Simulation summary

Crystal; Symmetry; Case; Method; Remark; Result
Ga3V3N8; No. 6; uniaxial strain ε = +3% along [001]; PET-OMat-S (machine-learned potential); -; "elastic strain energy 3.901 meV/atom; applied uniaxial stress (σ > 0 for tension) 3.473 GPa"
WMoS2Se2; No. 187; -3% isotropic strain within the (0001) plane; r2SCAN+rVV10; -; "elastic strain energy 30.91 meV/atom; mean in-plane normal stress in the tension-positive convention -8.900 GPa"
cubic K3Bi; Fm-3m; -1% uniaxial strain along [110]; rev-vdW-DF2; -; "elastic strain energy 0.187 meV/atom; applied uniaxial stress (σ > 0 for tension) -0.151 GPa"
CoFe; No. 221; uniaxial strain ε = +1% along [111]; EAM (force field); -; "elastic strain energy 1.069 meV/atom; applied uniaxial stress (σ > 0 for tension) 2.957 GPa"
Si2CGe; R3m; +0.8% biaxial strain in the (0001) plane; GGA-PBE; doubtful; elastic strain energy 0.312 meV/atom
Mn2CoNi; No. 47; +1.2% isotropic strain within the (010) plane; MEAM (force field); -; "elastic strain energy 2.053 meV/atom; mean in-plane normal stress in the tension-positive convention 2.340 GPa"
FeCoPtNi; No. 47; -1.5% [010] uniaxial strain, lateral dimensions fixed; EAM (force field); -; "elastic strain energy 1.791 meV/atom; applied uniaxial stress (σ > 0 for tension) -3.292 GPa"
In2SeS; -; atomically thin sheet, under an in-plane biaxial strain of +2.4%; GGA-PBEsol; -; "elastic strain energy 7.338 meV/atom; mean normal membrane stress (tension positive) 1.660 N/m"
Fe8Co7Ni; No. 123; -3% isotropic strain within the (001) plane; GGA-PBE; doubtful; elastic strain energy 10.84 meV/atom
Sr2TiSnO6; P4/mmm; +2.25% shear strain between [110] and [001]; GGA-PBE; -; "elastic strain energy 1.905 meV/atom; shear stress 2.068 GPa"
GaAlNP; P3m1; -3% biaxial strain in the (0001) plane, other dimensions held; PET-OMat-S+D3(BJ) (machine-learned potential); -; "elastic strain energy 22.34 meV/atom; mean in-plane normal stress in the tension-positive convention -8.417 GPa"
arsenic pentafluoride; No. 87; -1.6% isotropic strain within the (001) plane; PBE+D3(BJ); -; "elastic strain energy 1.680 meV/atom; mean in-plane normal stress in the tension-positive convention -0.396 GPa"